clean Ag(111) surface after uptake of 3.5 Cl atoms/nm², reaction Cl(g) → Cl(surface), 0.86 nm² cell | RPBE//r2SCAN+rVV10 (remark: r2SCAN+rVV10 missed its lab check) | mean reaction energy (from zero up to this coverage): -2.54 eV
hydroxylated monoclinic HfO2(001), with 7.6 bridging OH per nm², after replacing 7.6 OH per nm² by F, reaction OH(surface) + HF(g) → F(surface) + H2O(g), 1.05 nm² cell | rev-vdW-DF2//r2SCAN+rVV10 (remark: not checked against measurements) | mean reaction energy (from zero up to this coverage): -0.34 eV | mean reaction energy (from 5.7 per nm² up to this coverage): -0.32 eV
Br-substituted hydroxylated α-Al2O3(0001), initially 15.3 bridging OH per nm², with 0.7 per nm² of them replaced by Br, reaction OH(surface) + HBr(g) → Br(surface) + H2O(g), 1.37 nm² cell | r2SCAN+rVV10 (remark: not checked against measurements) | mean reaction energy (from zero up to this coverage): 0.34 eV
initially bare MgO(100), after adsorbing 5.7 HBr per nm², reaction HBr(g) → HBr(surface, split or whole), 1.41 nm² cell | RPBE//r2SCAN+rVV10 (remark: not checked against measurements; a rebuilt layer, which a real surface needn't reach) | mean reaction energy (from zero up to this coverage): -0.72 eV | mean reaction energy (from 2.8 per nm² up to this coverage): -0.62 eV
hydroxylated wurtzite ZnO(0001) with 5.6 bridging OH per nm², after replacing 3.7 OH per nm² by Cl, reaction OH(surface) + 1/2 Cl2(g) → Cl(surface) + 1/2 O2(g) + 1/2 H2(g), 1.08 nm² cell | RPBE//r2SCAN+rVV10 (remark: not checked against measurements; the polar slab has an unscreened field) | mean reaction energy (from zero up to this coverage): 0.46 eV
clean Al(110) surface after uptake of 8.9 H atoms/nm², reaction 1/2 H2(g) → H(surface), 0.90 nm² cell | RPBE//r2SCAN+rVV10 (remark: r2SCAN+rVV10 missed its lab check; a rebuilt layer, which a real surface needn't reach) | mean reaction energy (from zero up to this coverage): 0.11 eV | mean reaction energy (from 6.7 per nm² up to this coverage): 0.15 eV
clean Cu(111) surface after uptake of 4.6 F atoms/nm², reaction HF(g) → F(surface) + 1/2 H2(g), 0.66 nm² cell | RPBE//r2SCAN+rVV10 (remark: r2SCAN+rVV10 missed its lab check) | mean reaction energy (from zero up to this coverage): 0.26 eV
monolayer MoS2, after adsorbing 1.4 H per nm², reaction 1/2 H2(g) → H(surface), 1.40 nm² cell | rev-vdW-DF2//r2SCAN+rVV10 (remark: not checked against measurements) | mean reaction energy (from zero up to this coverage): 1.47 eV